DFT results

| compound | space group | method | result |
|---|---|---|---|
| monoclinic Cu2HfS3 | C2/m, monoclinic | DFT-HSE06 | calculated Eg (direct) 1.61 eV; calculated E_gap with SO coupling 1.57 eV; calculated smallest same-k valence-to-conduction gap with SOC 1.61 eV |
| orthorhombic BiCuPtSe3 | P212121, orthorhombic | DFT-HSE06 | calculated Eg (direct) 1.02 eV; calculated E_gap with SO coupling 0.70 eV; calculated smallest same-k valence-to-conduction gap with SOC 0.74 eV |
| Na2ZnPd2O6 | C2/m | DFT-HSE06 | calculated Eg (direct) 3.11 eV; calculated E_gap with SO coupling 3.04 eV |
| tetragonal Cl2CsH4N | I41/amd, tetragonal | DFT-HSE06 | calculated Eg (direct) 5.83 eV; calculated E_gap with SO coupling 5.77 eV |
| NaAg2HfF8 | P2/m | r2SCAN+rVV10 | calculated Eg (direct) 0.54 eV; calculated E_gap with SO coupling 0.53 eV |
| monoclinic BaBiO3 | C2/m, monoclinic | DFT-HSE06 | calculated Eg (direct) 1.77 eV; calculated E_gap with SO coupling 0.59 eV; calculated smallest same-k valence-to-conduction gap with SOC 1.70 eV |
| triclinic C10H10FNO3S | P-1, triclinic | DFT-HSE06 | calculated Eg (direct) 2.49 eV; calculated E_gap with SO coupling 2.49 eV |
| monoclinic InKSe3Zn | P21/m, monoclinic | r2SCAN+rVV10 | calculated Eg (direct) 1.93 eV |